4H-silicon carbide, Cl-on-C substitution (ClC), at the h site of C, total magnetic moment 1 μ_B for q = 0 and 0 μ_B for q = -1
functional: HSE06
remark: such values missed their lab check
emission width at 0 K (hole capture at charge -1): 0.48 eV

wurtzite GaN (P63mc), Sn on Ga's site next to a vacancy of N, net spin 1 μB at charge +1 and 0 μB at charge 0
functional: r2SCAN
remark: such values missed their lab check
emission width at 0 K (hole capture at charge 0): 0.37 eV

monoclinic hafnium oxide, Te-on-O substitution (TeO), on O bonded to 4 Hf at 2.20 Å on average, magnetization 1 μB per cell at charge +5 and 0 μB per cell at charge +4, not the lowest-energy form at charge +5
functional: HSE06
remark: it has rearranged away from the named sites; one charge is never the lowest (negative U); an unsure charge correction; such values missed their lab check
emission width at 0 K (electron capture at charge +5): 0.50 eV

diamond cubic silicon, Pt substitutional paired with a Ga substitutional (PtSi–GaSi), spin magnetic moments of 1 and 0 μB in charge states 0 and -1, respectively
functional: HISS
remark: the spin is unsure; such values missed their lab check
emission width at 0 K (electron capture at charge 0): 0.12 eV
emission width at 0 K (hole capture at charge -1): 0.12 eV

alpha-quartz silica (P3₂21), Cd-on-Si substitution (CdSi), spin magnetic moments of 1 and 0 μB in charge states -1 and -2, respectively
functional: r2SCAN
remark: such values missed their lab check
emission width at 0 K (electron capture at charge -1): 0.54 eV
emission width at 0 K (hole capture at charge -2): 0.53 eV

beta-Si3N4 (P63/m), Ir on Si's site, net spin 0 μB at charge +1 and 1 μB at charge 0
functional: HISS
remark: such values missed their lab check
emission width at 0 K (electron capture at charge +1): 0.54 eV
emission width at 0 K (hole capture at charge 0): 0.52 eV

IGZO (P2/m), O monovacancy paired with a Sn-on-In substitution (VO–SnIn), ordered-cation model, In site coordinated by 6 O at 2.19 Å on average and O site by 3 In and 1 Zn at 2.12 Å on average, total magnetization 1 μB (q = +2) and 0 μB (q = +1)
functional: HISS
remark: one charge is never the lowest (negative U); the pair isn't bound at some charges; such values missed their lab check
emission width at 0 K (hole capture at charge +1): 0.48 eV